Computed values

With rev-vdW-DF2, we obtain for an ordered monolayer of the amine C8H19N (R-NH2 → RNH2*, R = octyl) on clean β-Mo<sub>2</sub>N (001) surface (3.69 molecules per square nanometre, with 2 in the computational cell) (remark: not checked against measurements; r2SCAN+rVV10's magnetism here may be an artefact; the uncoated surface has a lower, rebuilt form) a ΔE<sub>rxn</sub> per molecule (vs uncoated surface + gas, negative if favourable) of -1.74 eV and an energy change per unit area on reaction of the gas with the uncoated surface (negative if energy is released) of -6.4 eV/nm².
Calculations on an ordered monolayer of the carboxylic acid C13H10O2 (R-COOH → RCOO* + H*, R = biphenyl-4-yl, H* on a surface anion) on bare GaN(10-10) (4.06 molecules per nm², 2 per cell) with rev-vdW-DF2 (remark: not checked against measurements) yield a ΔE<sub>rxn</sub> per molecule (vs uncoated surface + gas, negative if favourable) of -3.79 eV and an energy change per unit area on reaction of the gas with the uncoated surface (negative if energy is released) of -15.4 eV/nm².
Calculations on an ordered monolayer of the phosphonic acid C18H39O3P (R-PO(OH)2 → RPO3* + H2, R = octadecyl) on clean Rh(111) (4.6 molecules per square nanometre, with 2 in the computational cell) with r2SCAN+rVV10 on rev-vdW-DF2 geometries (remark: not checked against measurements) yield a ΔE<sub>rxn</sub> per molecule (vs uncoated surface + gas, negative if favourable) of -2.50 eV and a work function of the unfunctionalized surface of 5.25 eV.
Calculations on an ordered monolayer of the phosphonic acid C18H39O3P (R-PO(OH)2 → RPO3* + H2, R = octadecyl) on clean Ag(111) (3.97 molecules per square nanometre, with 2 in the computational cell) with r2SCAN+rVV10 on rev-vdW-DF2 geometries (remark: not checked against measurements) yield a ΔE<sub>rxn</sub> per molecule (vs uncoated surface + gas, negative if favourable) of -1.44 eV and a work function of the unfunctionalized surface of 4.55 eV.
Calculations on an ordered monolayer of the sulfonic acid C6H6O3S (R-SO3H → RSO3* + ½ H2, R = phenyl) on clean Pt(111) (3.75 molecules per square nanometre, with 1 in the computational cell) with optB88-vdW on rev-vdW-DF2 geometries (remark: not checked against measurements; includes a rearrangement of the surface) yield a ΔE<sub>rxn</sub> per molecule (vs uncoated surface + gas, negative if favourable) of -0.92 eV.
With r2SCAN+rVV10 on rev-vdW-DF2 geometries, we obtain for an ordered monolayer of the alcohol C4H10O (R-OH → RO* + H*, R = butyl, H* on a surface anion) on clean β-Ga<sub>2</sub>O<sub>3</sub> (010) surface (4.37 molecules per square nanometre, with 3 in the computational cell) (remark: not checked against measurements; the uncoated surface has a lower, rebuilt form; includes a rearrangement of the surface) a ΔE<sub>rxn</sub> per molecule (vs uncoated surface + gas, negative if favourable) of -2.25 eV.
Calculations on an ordered monolayer of the thiol C10H5F17S (R-SH → RS* + ½ H2, R = 1H,1H,2H,2H-perfluorodecyl) on bare θ-TaN(0001), ending in Ta (3.84 molecules per nm², 2 per cell) with r2SCAN+rVV10 on rev-vdW-DF2 geometries (remark: not checked against measurements; the uncoated surface has a lower, rebuilt form) yield a ΔE<sub>rxn</sub> per molecule (vs uncoated surface + gas, negative if favourable) of -4.07 eV.
With BEEF-vdW on rev-vdW-DF2 geometries, we obtain for an ordered monolayer of the carboxylic acid C9H18O2 (R-COOH → RCOO* + ½ H2, R = octyl) on clean Ir(111) (5.24 molecules per square nanometre, with 1 in the computational cell) (remark: not checked against measurements; a thicker slab probably binds a little more strongly) a ΔE<sub>rxn</sub> per molecule (vs uncoated surface + gas, negative if favourable) of -0.85 eV.
Calculations on an ordered monolayer of the sulfonic acid C6H6O3S (R-SO3H → RSO3* + ½ H2, R = phenyl) on uncoated NiAl(110) substrate (3.46 molecules per square nanometre, with 2 in the computational cell) with r2SCAN+rVV10 on rev-vdW-DF2 geometries (remark: not checked against measurements) yield a ΔE<sub>rxn</sub> per molecule (vs uncoated surface + gas, negative if favourable) of -2.07 eV and a work function of the unfunctionalized surface of 4.88 eV.
Calculations on an ordered monolayer of the phosphonic acid C7H9O3P (R-PO(OH)2 → RPO3H* + H*, R = benzyl, H* on a surface anion) on bare AlN(10-10) (3.24 molecules per nm², 1 per cell) with optB88-vdW on rev-vdW-DF2 geometries (remark: not checked against measurements; protons moved, so the layer isn't quite the equation's product) yield a ΔE<sub>rxn</sub> per molecule (vs uncoated surface + gas, negative if favourable) of -7.25 eV.
With BEEF-vdW on rev-vdW-DF2 geometries, we obtain for an ordered monolayer of the sulfonic acid C18H38O3S (R-SO3H → RSO3* + H*, R = octadecyl, H* on a surface anion) on clean rutile GeO<sub>2</sub>(110) (2.8 molecules per square nanometre, with 1 in the computational cell) (remark: not checked against measurements; sensitive to the slab's thickness) a ΔE<sub>rxn</sub> per molecule (vs uncoated surface + gas, negative if favourable) of -3.00 eV.
Calculations on an ordered monolayer of the phosphonic acid C8H19O3P (R-PO(OH)2 → RPO3H* + H*, R = octyl, H* on a surface anion) on clean rutile SnO<sub>2</sub>(110) (4.66 molecules per square nanometre, with 2 in the computational cell) with optB88-vdW on rev-vdW-DF2 geometries (remark: not checked against measurements; sensitive to the slab's thickness; not every molecule is bonded to the surface; a proton has passed between the heads, so the equation gives their average form) yield a ΔE<sub>rxn</sub> per molecule (vs uncoated surface + gas, negative if favourable) of -3.53 eV.
Calculations on an ordered monolayer of the phosphonic acid C18H39O3P (R-PO(OH)2 → RPO3H* + H*, R = octadecyl, H* on a surface anion) on clean rutile TiO<sub>2</sub>(110) (3.49 molecules per square nanometre, with 2 in the computational cell) with BEEF-vdW on rev-vdW-DF2 geometries (remark: not checked against measurements; sensitive to the slab's thickness; protons moved, so the layer isn't quite the equation's product) yield a ΔE<sub>rxn</sub> per molecule (vs uncoated surface + gas, negative if favourable) of -2.95 eV.
Calculations on an ordered monolayer of the alkyne C20H38 (R-C≡CH → RCC* + ½ H2, R = octadecyl) on uncoated TiN(100) substrate (3.2 molecules per square nanometre, with 2 in the computational cell) with BEEF-vdW on rev-vdW-DF2 geometries (remark: not checked against measurements) yield a ΔE<sub>rxn</sub> per molecule (vs uncoated surface + gas, negative if favourable) of -1.33 eV and a work function of the unfunctionalized surface of 3.14 eV.
With r2SCAN+rVV10 on rev-vdW-DF2 geometries, we obtain for an ordered monolayer of the carboxylic acid C11H5F17O2 (R-COOH → RCOO* + ½ H2, R = 1H,1H,2H,2H-perfluorodecyl) on clean Re(0001) (3.81 molecules per square nanometre, with 1 in the computational cell) (remark: not checked against measurements) a ΔE<sub>rxn</sub> per molecule (vs uncoated surface + gas, negative if favourable) of -2.45 eV and a work function of the unfunctionalized surface of 5.19 eV.
With rev-vdW-DF2, we obtain for an ordered monolayer of the phosphonic acid C12H24F3O3P (R-PO(OH)2 → RPO3H* + ½ H2, R = 12,12,12-trifluorododecyl) on clean Al(111) (4.84 molecules per square nanometre, with 1 in the computational cell) (remark: not checked against measurements; a thicker slab binds a little more weakly) a ΔE<sub>rxn</sub> per molecule (vs uncoated surface + gas, negative if favourable) of -3.37 eV and an energy change per unit area on reaction of the gas with the uncoated surface (negative if energy is released) of -16.3 eV/nm².